Q: What does r²SCAN give for Ca2 In1 O1 Y1 (space group P4/mmm)?
A: The Y 4d orbital occupancy per atom is 1.9, the occupied Y 4d band centre relative to E$_F$ is -2.36 eV, the In 5s orbital occupancy per atom is 1.4, the occupied In 5s band centre relative to E$_F$ is -5.59 eV, the In 5p orbital occupancy per atom is 3.4 and the occupied In 5p band centre relative to E$_F$ is -1.45 eV.

Q: What does r2SCAN+U give for kröhnkite-type Na$_2$Fe(SO$_4$)$_2$·2H$_2$O?
A: The O 2p orbital occupancy per atom is 5.0 and the barycentre of the filled part of the O 2p band referenced to the valence band edge E$_v$ is -4.63 eV.

Task: estimate the r2SCAN+U result for Fe2AlO4 (space group I-4m2).
Answer: Fe 3d orbital occupancy per atom 5.9, barycentre of the filled part of the Fe 3d band referenced to the valence band edge E$_v$ -5.78 eV, Al 3p orbital occupancy per atom 0.7, barycentre of the filled part of the Al 3p band referenced to the valence band edge E$_v$ -5.77 eV, O 2p orbital occupancy per atom 5.2 and barycentre of the filled part of the O 2p band referenced to the valence band edge E$_v$ -4.70 eV

Q: What does r²SCAN give for Ag2 Sb2 Y1 (space group Cmcm)?
A: The Y 4d orbital occupancy per atom is 2.2, the occupied Y 4d band centre relative to E$_F$ is -2.66 eV, the Ag 4d orbital occupancy per atom is 9.9, the occupied Ag 4d band centre relative to E$_F$ is -4.82 eV, the Sb 5s orbital occupancy per atom is 1.6 and the occupied Sb 5s band centre relative to E$_F$ is -9.49 eV.

Task: estimate the r2SCAN+rVV10 result for Ag1 F12 Rh2 (space group P$\bar{1}$).
Answer: Ag 4d orbital occupancy per atom 9.3, occupied Ag 4d band centre relative to E$_F$ -2.48 eV, Rh 4d orbital occupancy per atom 6.3, occupied Rh 4d band centre relative to E$_F$ -4.84 eV, F 2p orbital occupancy per atom 5.4 and occupied F 2p band centre relative to E$_F$ -3.67 eV

Q: What does r²SCAN give for Ni2 Rh1 Se4 (space group P$\bar{1}$)?
A: The Ni 3d orbital occupancy per atom is 8.7, the occupied Ni 3d band centre relative to E$_F$ is -2.18 eV, the Rh 4d orbital occupancy per atom is 8.0, the occupied Rh 4d band centre relative to E$_F$ is -2.92 eV, the Se 4p orbital occupancy per atom is 4.4 and the occupied Se 4p band centre relative to E$_F$ is -4.20 eV.

Q: What does r2SCAN+rVV10 give for FrAuThTe3 (space group Cmcm)?
A: The Au 5d orbital occupancy per atom is 9.7, the barycentre of the filled part of the Au 5d band referenced to the valence band edge E$_v$ is -3.92 eV, the Th 6d orbital occupancy per atom is 2.5, the Th 5f orbital occupancy per atom is 0.6, the barycentre of the filled part of the Th 5f band referenced to the valence band edge E$_v$ is -1.27 eV and the Te 5s orbital occupancy per atom is 1.7.

Task: estimate the r²SCAN result for Ca3 N4 W1 (space group Pnma).
Answer: W 5d orbital occupancy per atom 3.6, barycentre of the filled part of the W 5d band referenced to the valence band edge E$_v$ -3.17 eV, N 2p orbital occupancy per atom 4.5 and barycentre of the filled part of the N 2p band referenced to the valence band edge E$_v$ -1.78 eV

Q: What does r²SCAN give for Ga1 Mg1 (space group Cmcm)?
A: The Ga 4s orbital occupancy per atom is 1.4, the occupied Ga 4s band centre relative to E$_F$ is -6.40 eV, the Ga 4p orbital occupancy per atom is 3.0 and the occupied Ga 4p band centre relative to E$_F$ is -2.73 eV.

Q: What does r2SCAN+rVV10 give for C13H11NO (space group P-1)?
A: The C 2p orbital occupancy per atom is 2.8, the barycentre of the filled part of the C 2p band referenced to the valence band edge E$_v$ is -4.64 eV, the H 1s orbital occupancy per atom is 0.7, the barycentre of the filled part of the H 1s band referenced to the valence band edge E$_v$ is -5.82 eV, the O 2p orbital occupancy per atom is 4.7 and the barycentre of the filled part of the O 2p band referenced to the valence band edge E$_v$ is -3.05 eV.

Q: What does r²SCAN give for Ba1 Ni2 Sb2 (space group C2/m)?
A: The Sb 5p orbital occupancy per atom is 3.9 and the occupied Sb 5p band centre relative to E$_F$ is -3.30 eV.

Q: What does r²SCAN give for Ca2 In1 Sn1 (space group Fm$\bar{3}$m)?
A: The In 5s orbital occupancy per atom is 1.7, the occupied In 5s band centre relative to E$_F$ is -5.38 eV, the In 5p orbital occupancy per atom is 2.7, the occupied In 5p band centre relative to E$_F$ is -1.81 eV, the Sn 5s orbital occupancy per atom is 1.7 and the occupied Sn 5s band centre relative to E$_F$ is -7.31 eV.